Crystal, Symmetry, Case, Functional, Remark, Result
the aqueous equilibrium [Cd(C6H6O7)(H2O)3] + 2 H2O ⇌ [Cd(C6H5O7)(H2O)5]⁻ + H⁺, -, "ligand, in any protonation state: citrate", r2SCAN-D4/SMD//B3LYP-D4 with 12 explicit outer waters, the same calculation in ωB97M-V/SMD missed its lab check; the method's mean absolute error on like measurements is 2.6 log units, pKa at 25 °C 1.3
amorphous In-Ga mixed oxide with a molar In-to-Ga ratio of 2:1, -, "Ga atom (bonded to 5 O; 2.95 Å from the defect) at interstitial H (charge -1; as a hydroxyl; nearest metals In at 2.4 Å, In at 2.5 Å, In at 2.5 Å, In at 2.6 Å and Ga at 3.0 Å)", LAK on r2SCAN geometries, "such values missed their lab check; a learned potential made the glass; metals trap two of the electrons, and in HSE06 such forms are almost never as stable as charge +1; includes a lasting rearrangement of the glass", quadrupole coupling C_Q of ⁷¹Ga 11.4 MHz
SiH3SiH2SiH2 adsorbed on Si-terminated tetragonal MoSi2(112) precovered with 6.5 Br per nm², -, 1.24 nm² cell, rev-vdW-DF2, "the surface itself rearranges; the layer rearranges into a higher form than its reference, and a lower one may exist; the layer has a lower arrangement that the search missed", net Bader charge on the adsorbate 0.14 e; work function change on adsorption -0.27 eV; highest harmonic wavenumber of the adsorbate 2163 cm-1
regular Si-O bond adjacent to the HfO₂/Si(001) interface, -, "0.4 Å into the Si from interface 1, the upper (001) face of Si against HfO2, total charge 0, reaction: Si-O + H2 → Si-H + H-O", HSE, one path at one site in one model; not checked against measurements, forward barrier 2.13 eV; reverse barrier 0.17 eV; reaction energy (final less initial state) 1.96 eV
polar orthorhombic (Pca21) Hf0.5Zr0.5O2 with Ga on 3.12% of the cation sites and P on 3.12% of the cation sites, -, "stress-free, one quasi-random Hf15Zr15GaPO64 cell", r²SCAN, not checked against measurements, lattice constant a 5.286 Å; lattice constant b 5.047 Å; lattice constant c 5.078 Å
an interstitial O2 molecule in amorphous In-Ga-Zn oxide (In:Ga:Zn = 2:1:2), -, "at a site beside a void where it rests at charge 0 as a triplet O2 molecule, with O bonded to no metal, and O bonded to no metal, Fermi level at the conduction band minimum, against O2 gas", HISS, "a learned potential made the glass; not checked against measurements, and a related check on crystals missed; without dispersion; one site in one model", formation energy (charge -1) 0.35 eV; formation energy (charge -2) -1.29 eV
HfO₂, -, "knocked-on oxygen atom, 192-atom monoclinic baddeleyite cell at 0 K, a < b < c setting, β = 99°, one event with 24.8 eV transferred to an atom bound to 3 Hf, knocked approximately 3° away from [001] and 69° away from a bonded neighbour, with the O atom 2.6 Å ahead lying 1.0 Å off the initial line of flight", r2SCAN molecular dynamics, "may be off, as a trajectory didn't conserve energy well", kinetic energy of the struck atom (at 28 fs) 8.53 eV; kinetic energy of the struck atom (at 42.11 fs) 4.37 eV; kinetic energy of the struck atom (at 63.14 fs) 0.63 eV; kinetic energy of the struck atom (at 95 fs) 0.03 eV; kinetic energy of the struck atom (at 141.18 fs) 0.95 eV; kinetic energy of the struck atom (at 210.24 fs) 0.14 eV
Si₂N₂O, "Cmc2₁, no. 36", "Co atom occupying a Si lattice site (Co(Si)), charge 0, spin 5/2, about C1 symmetry, nucleus: N with 2 Si at 1.72 Å and 1 Co at 1.81 Å, 1.81 Å from the atom with the most spin", HSE, -, principal ¹⁴N hyperfine value (smallest in size) 4.08 MHz; principal ¹⁴N hyperfine value (middle in size) 9.20 MHz; principal ¹⁴N hyperfine value (largest in size) 12.0 MHz; core-polarization part of the isotropic ¹⁴N hyperfine coupling -4.50 MHz
"layered hexagonal phase of ZnS with a magnesium cation fraction of 41.7%, constrained to stay flat", -, "zero stress, one Zn₂₈Mg₂₀S₄₈ special quasirandom structure (SQS)", r2SCAN+rVV10, -, mean Bader charge of Zn 1.01 e; mean Bader charge of Mg 1.69 e; mean Bader charge of S -1.29 e
Ta2C, P-3m1, "interstitial O, another low site, O next to 6 Ta and 2 C, 2.17 Å from the nearest ideal Ta site", r²SCAN, not checked against measurements, "relative energy (above r2SCAN's most stable site, which has O next to 4 Ta; without zero-point energy) 0.09 eV"
zinc-blende InP, F-43m, "Cd on In's site next to a vacancy of P, in its lowest form at each charge", r²SCAN, -, "relaxation volume (charge +2, Fermi level at the valence band top) 23.0 Å³; relaxation volume (charge +2, Fermi level at the conduction band bottom) 50.4 Å³; slope of the formation energy with tensile biaxial strain in the (001) plane (charge +2, Fermi level at the valence band top) -89 meV/%; slope of the formation energy with tensile strain under uniaxial stress along [110] (charge +2, Fermi level at the valence band top, minimum over orientations) -53 meV/%; slope of the formation energy with tensile strain under uniaxial stress along [110] (charge +2, Fermi level at the valence band top, maximum over orientations) -36 meV/%"
zircon-type ZrSiO₄, -, Ir atom occupying a Si lattice site (Ir(Si)), DD-RSH-CAM, a further charge may be stable, highest stable charge 3 e; lowest stable charge -5 e
non-crystalline In–Ga–Zn oxide with [In]:[Ga]:[Zn] = 5:1:3, -, "In atom (with a share of the trapped electrons; neighbours O at 2.17, 2.20, 2.34, 2.41 and 2.56 Å; nearest metal In at 3.03 Å; 1.94 Å from the defect) at an O vacancy (charge 0; the missing O was bonded to 2 In, 1 Ga and 1 Zn; nearest metals In at 1.7 Å, In at 1.9 Å, Zn at 2.6 Å, Ga at 3.2 Å and Ga at 3.3 Å)", r²SCAN, a learned potential made the glass, gain of s electrons in the atom's sphere (relative to the same atom without the defect) 0.11
monoclinic ZrO₂, "P2₁/c, no. 14", "N interstitial (Nᵢ), total magnetic moment 0 μB for q = -1 and 1 μB for q = -2", HISS, a lower electronic state was found; one charge is never the lowest (negative U); one vibration describes it poorly; the host also self-traps holes; such values missed their lab check, emission width at 0 K (hole capture at charge -2) 0.50 eV
scission of surface-bound CH₂NH₂ into surface-bound CH₂ and NH₂ on Pt(111), -, -, optB88-vdW//rev-vdW-DF2, the same calculation in rev-vdW-DF2 missed its lab check, activation barrier from the adsorbed reactant 1.89 eV
SiHI2 adsorbed on Ni-terminated δ-Ni2Si(100) (axes b < a < c) precovered with 22.9 Ni per nm², -, 1.05 nm² surface supercell, optB88-vdW//rev-vdW-DF2, the same calculation in rev-vdW-DF2 missed its lab check on clean surfaces; an adsorbed state may be short-lived, "formation energy (against HI(g), SiH4(g) and H2(g)) -4.19 eV"